Simulation summary

orthorhombic AgInSb (Fmmm, No. 69) | SG4 | mean density of states in a window of roughly ±0.2 eV centred on E_F 0.419 states/eV per atom